First-principles data

formula & space group & system & theory & result \\
\hline
Zr2PtS3Se3 & R3 & - & MACE-MPA-0+D3(BJ) (machine-learned potential) & elastic constant C44 8.56 GPa; Poisson's ratio (Hill average) 0.355 \\
C6H12 & P21/c & at 2 GPa & non-SCC DFTB+LJ (tight binding) & theoretical smallest direct gap 14.89 eV \\
ZnBe3S3Te & Pm & - & TASK & mean electron effective mass 0.47 m_e \\
C22H24Se4 & P-1 & on the lattice of C22H24S4 & rVV10 & hole mass (harmonic mean over directions) 1.800 m_e \\